We ran r2SCAN+U on the silver vanadium fluoride Ag2V2F15 (P-1) and found that its enthalpy of formation is -2.20 eV atom⁻¹.
We ran HSE06 on the sodium tungsten oxide Na2W4O13 (Cm) and found that its calculated minimum direct energy gap is 3.60 eV.
When the rubidium palladium arsenide RbPd3As2 (C2/m) is calculated with r2SCAN, the average volume per atom is 21.6 Å³/atom.
We ran r2SCAN+U on the manganese vanadium fluoride MnVF4 (Cmmm) and found that its enthalpy of formation is -2.97 eV atom⁻¹.
We ran r2SCAN on the barium cobalt silicide BaCo2Si2 (I4/mmm) and found that its ρ_calc is 5.53 g cm⁻³, its signed distance to the hull of all other phases (positive above) is 24 meV/atom, its E_coh per atom is 4.57 eV atom⁻¹ and its electronic density of states at the Fermi level N(E_F) is 0.29 per eV per atom.
We ran HSEsol on the cesium strontium bromide CsSr2Br5 (I4/mcm) and found that its average volume per atom is 34.1 Å³/atom.
When ZrI3 (hexagonal, P63/mcm) is measured, the density is 5.18 g/cm³. We ran HSE06 on ZrI3 (P-62m) and found that its calculated minimum direct energy gap is 1.14 eV and its ρ_calc is 4.23 g cm⁻³.
When the strontium indium phosphide Sr3In2P4 (Pnnm) is calculated with r2SCAN, the optical dielectric constant calculated with r2SCAN is 8.41.
When the yttrium platinum arsenide Y7Pt8As5 (P4/mmm) is calculated with r2SCAN, the ρ_calc is 10.47 g cm⁻³, the E_coh per atom is 5.75 eV atom⁻¹ and the electronic density of states at the Fermi level N(E_F) is 0.19 per eV per atom.
We ran HSE06 on the lithium zinc oxide Li2ZnO2 (I-4) and found that its average volume per atom is 9.7 Å³/atom.
When the strontium iridium oxide Sr3Ir2O9 (R-3m) is calculated with PET-OMat, harmonic (on a structure that the potential relaxed and DFT didn't), the lowest Γ-point optical phonon frequency from a machine-learned potential (negative if imaginary) is -133 cm-1, the MLIP highest zone-center phonon frequency without the non-analytical correction is 737 cm-1, the lowest phonon frequency at cell-doubling wavevectors from a machine-learning potential (negative if imaginary) is -122 cm-1, the wavenumber of the largest imaginary mode from a machine-learned force field (written as negative, 0 if absent) is -133 cm-1 and the upper limit of the phonon spectrum predicted by an ML potential is 741 cm-1.
When the thallium manganese palladium fluoride Tl2MnPdF6 (P4/mmm) is calculated with HSE06, the enthalpy of formation is -2.04 eV atom⁻¹.
When FeVO3 (R-3) is calculated with HISS, the calculated electronic band gap at the HISS level is 2.91 eV and the offset of the lowest direct gap above the band gap calculated with HISS is 0.18 eV.
When the ytterbium thallium nitride Yb3TlN (Pm-3m) is calculated with r2SCAN, the calculated VBM–CBM gap is 0.00 eV.
When the lithium chromium nitride Li3CrN3 (Cc) is calculated with a learned potential, on a structure that the potential relaxed and DFT didn't, the MLIP-relaxed volume (no DFT relaxation) is 10.57 Å³/atom, the energy of formation ΔE_f from a machine-learned interatomic potential at the geometry optimized with that potential rather than DFT is -0.492 eV atom⁻¹ and the ML-potential decomposition energy (negative if stable, structure relaxed by the potential and not by DFT) is 125 meV/atom.
We ran HSE06 on PON (I-4m2) and found that its calculated minimum direct energy gap is 6.79 eV.
When the ruthenium zinc phosphide Ru3ZnP2 (P-4m2) is calculated with r2SCAN, the modulus of elasticity in shear is 41 GPa and the Young's modulus E is 114 GPa.
When YbBeSn (P63mc) is calculated with r2SCAN, the net magnetic moment μ is 0.00 Bohr magnetons per atom.
When Zr2FeCo3 intermetallic (R-3m) is calculated with r2SCAN, the average volume per atom is 14.3 Å³/atom.
When K3NbO4 (I-42m) is calculated with r2SCAN, the average volume per atom is 19.9 Å³/atom.
We ran r2SCAN on the lithium manganese oxide Li2MnO2 (Immm) and found that its signed distance to the hull of all other phases (positive above) is 15 meV/atom.
We ran r2SCAN on MoCrB4 (P-6m2) and found that its net magnetic moment μ is 0.00 Bohr magnetons per atom.
When the lithium osmium oxide LiOsO3 (Im-3) is calculated with r2SCAN, the net magnetic moment μ is 0.00 Bohr magnetons per atom.
We ran r2SCAN linear response, mean field on the lithium manganese gallium arsenide Li4MnGaAs3 (Pmmn) (transition: Néel) and found that its Néel temperature in the mean-field approximation (linear response) is 1122 K.
We ran r2SCAN on V2Ga3 intermetallic (P4/m) and found that its ρ_calc is 7.36 g cm⁻³, its signed distance to the hull of all other phases (positive above) is 84 meV/atom, its E_coh per atom is 3.77 eV atom⁻¹ and its electronic density of states at the Fermi level N(E_F) is 0.65 per eV per atom.
We ran r2SCAN on the potassium lithium beryllium fluoride KLiBeF4 (P63) and found that its bulk elastic modulus is 38 GPa.
When Fe2O(PO4) (C2/c) is calculated with r2SCANh, the r2SCANh band gap is 0.35 eV.
We ran r2SCAN+rVV10 on TcN4Cl2 (C2/m) and found that its average volume per atom is 22.6 Å³/atom.
When Fe3Ir4Ga intermetallic (P-3m1) is calculated with r2SCAN (remark: the magnetic order is undecided), the net magnetic moment μ is 0.20 Bohr magnetons per atom.
When the silver technetium chloride AgTcCl6 (R-3) is calculated with r2SCAN+rVV10, the ρ_calc is 3.89 g cm⁻³, the signed distance to the hull of all other phases (positive above) is -1 meV/atom, the E_coh per atom is 3.07 eV atom⁻¹ and the electronic density of states at the Fermi level N(E_F) is 0.52 per eV per atom.
When AgThNSe (P4/nmm) is calculated with HSEsol, the net magnetic moment μ is 0.00 Bohr magnetons per atom.
When the lithium aluminum oxide LiAlO2 (P41212) is calculated with G₀W₀@r2SCAN, the calculated direct–fundamental quasiparticle gap difference (G₀W₀, electron–hole interaction neglected) is 0.00 eV.